Crystal, Space group, System, Functional, Remark, Result, measured
Cd4O4H3Cl3, C2/m, -, r²SCAN+rVV10, -, net magnetic moment μ 0.00 μB/atom, -
Hf2NiO5, P-1, -, r²SCAN+U, -, density 9.36 g/cm³; formation energy with respect to competing phases 50 meV per atom, -
Bi4CaSr2RaFr4, Pmn21, (011) facet, r²SCAN+rVV10, -, surface formation energy 0.36 J m⁻², -
BaFeN2, Cmce, -, r²SCAN, -, atomic volume 15.8 Å^3/atom, -
CaF2, Fm-3m, (110) facet, r²SCAN, -, surface formation energy 0.66 J m⁻², CaF2 (Fm-3m): surface energy = 0.45 J/m² (298 K)
Os5TaTh2B2O2, I4/mmm, -, r²SCAN, -, density 15.07 g/cm³; formation energy with respect to competing phases 103 meV per atom; cohesion energy 7.80 eV per atom; DOS at E_F 0.78 per eV per atom, -
LiCr5As6, Pnnm, -, r²SCAN, -, maximum local magnetic moment 2.82 Bohr magnetons; spontaneous magnetization 0.00 T; absolute spin polarisation at the Fermi level 0.00 %; FM stabilisation energy against the most favourable competing order -8 meV per magnetic atom, -
Bi2InNaCs2, Ibam, -, r²SCAN, -, net magnetic moment μ 0.00 μB/atom, -
Zn2Ru4Mn2Mo2TiSb, I4/mmm, -, r²SCAN, -, FM stabilisation energy against the most favourable competing order -6 meV per magnetic atom, -
T′-CuNd2O4, I4/mmm, -, r²SCAN+U, 4f moments left out, net magnetic moment μ 0.00 μB/atom, -
ScSiO3, C2/c, -, r²SCAN, -, ΔH_f -3.15 eV per atom, -
Ba3Sn3N4, P-1, -, r²SCAN, -, computed E_gap 0.00 eV, -